At the the Bethe-Salpeter equation (on r²SCAN's bands) level, CsSrGaH6 (space group F-43m) shows a BSE binding energy of the lowest singlet exciton of 0.584 eV, an offset above S_1 of the lowest singlet exciton that is not optically dark of 393 meV and an exciton singlet–triplet splitting of 402.5 meV.

At the the Bethe-Salpeter equation (on r²SCAN's bands) level, rhombohedral cesium lead fluoride shows a BSE binding energy of the lowest singlet exciton of 0.721 eV, a splitting between the lowest singlet and the lowest bright exciton of 0.000 meV, a first bright exciton's total oscillator strength of 5.03 per nm³, an oscillator strength f of the lowest-energy bright exciton, maximized over light polarization of 7.5 per nm³ and an exciton singlet–triplet splitting of 404.8 meV.

At the the Bethe-Salpeter equation (on r²SCAN's bands) level, titanium oxyfluoride (TiOF2) (space group P4/mmm) shows a BSE binding energy of the lowest singlet exciton of 0.962 eV, a splitting between the lowest singlet and the lowest bright exciton of 60 meV, a first bright exciton's total oscillator strength of 9.53 per nm³ and an exciton singlet–triplet splitting of 106.6 meV.

At the the Bethe-Salpeter equation (on r²SCAN's bands) level, Sr2PbO3 (space group Cm) shows a BSE binding energy of the lowest singlet exciton of 0.525 eV, a splitting between the lowest singlet and the lowest bright exciton of 0.000 meV, a first bright exciton's total oscillator strength of 1.31 per nm³, an oscillator strength f of the lowest-energy bright exciton, maximized over light polarization of 3.9 per nm³ and an exciton singlet–triplet splitting of 224.8 meV.

At the the Bethe-Salpeter equation (on r²SCAN's bands) level, GeCl3 (space group R-3) shows a BSE binding energy of the lowest singlet exciton of 1.597 eV, a splitting between the lowest singlet and the lowest bright exciton of 0.000 meV, a first bright exciton's total oscillator strength of 1.63 per nm³ and an exciton singlet–triplet splitting of 900.7 meV.

At the the Bethe-Salpeter equation (on r²SCAN's bands) level, K4H3(OH) (space group Fmm2) shows a BSE binding energy of the lowest singlet exciton of 1.242 eV, a splitting between the lowest singlet and the lowest bright exciton of 0.000 meV, a first bright exciton's total oscillator strength of 2.83 per nm³, an oscillator strength f of the lowest-energy bright exciton, maximized over light polarization of 8.5 per nm³ and an exciton singlet–triplet splitting of 611.7 meV.

At the the Bethe-Salpeter equation (on r²SCAN's bands) level, SrAtF (space group P4/nmm) shows a BSE binding energy of the lowest singlet exciton of 0.324 eV, a splitting between the lowest singlet and the lowest bright exciton of 0.000 meV, a first bright exciton's total oscillator strength of 2.18 per nm³ and an oscillator strength f of the lowest-energy bright exciton, maximized over light polarization of 3.3 per nm³.

According to the Bethe-Salpeter equation (on r²SCAN's bands), Cs4RbAu2Cl3 (space group P2/m) has a BSE binding energy of the lowest singlet exciton of 0.700 eV, a splitting between the lowest singlet and the lowest bright exciton of 51 meV, an offset above S_1 of the lowest singlet exciton that is not optically dark of 51 meV, a first bright exciton's total oscillator strength of 1.79 per nm³, an oscillator strength f of the lowest-energy bright exciton, maximized over light polarization of 5.4 per nm³ and an exciton singlet–triplet splitting of 525.9 meV.

According to the Bethe-Salpeter equation (on r²SCAN's bands), RaBa3Ta2O9 (space group P-3c1) (gap: G0W0) has a BSE binding energy of the lowest singlet exciton of 0.822 eV, a splitting between the lowest singlet and the lowest bright exciton of 124 meV, an offset above S_1 of the lowest singlet exciton that is not optically dark of 124 meV, a first bright exciton's total oscillator strength of 0.25 per nm³, an oscillator strength f of the lowest-energy bright exciton, maximized over light polarization of 0.4 per nm³ and an exciton singlet–triplet splitting of 150.3 meV.

At the the Bethe-Salpeter equation (on r²SCAN's bands) level, YAg2ScF12 (space group P-1) shows a BSE binding energy of the lowest singlet exciton of 2.851 eV, a splitting between the lowest singlet and the lowest bright exciton of 1224 meV, a first bright exciton's total oscillator strength of 0.22 per nm³, an oscillator strength f of the lowest-energy bright exciton, maximized over light polarization of 0.7 per nm³ and an exciton singlet–triplet splitting of 494.1 meV.

At the the Bethe-Salpeter equation (on r²SCAN's bands) level, Cs3NaHBr5 (space group P6_3/m) shows a BSE binding energy of the lowest singlet exciton of 0.816 eV, a splitting between the lowest singlet and the lowest bright exciton of 0.000 meV, an offset above S_1 of the lowest singlet exciton that is not optically dark of 0.000 meV, a first bright exciton's total oscillator strength of 3.58 per nm³, an oscillator strength f of the lowest-energy bright exciton, maximized over light polarization of 10.7 per nm³ and an exciton singlet–triplet splitting of 871.5 meV.

According to the Bethe-Salpeter equation (on r²SCAN's bands), Li2ZnGeO4 (space group Pc) has a BSE binding energy of the lowest singlet exciton of 0.544 eV, a splitting between the lowest singlet and the lowest bright exciton of 0.000 meV, a first bright exciton's total oscillator strength of 0.88 per nm³, an oscillator strength f of the lowest-energy bright exciton, maximized over light polarization of 2.6 per nm³ and an exciton singlet–triplet splitting of 141.8 meV.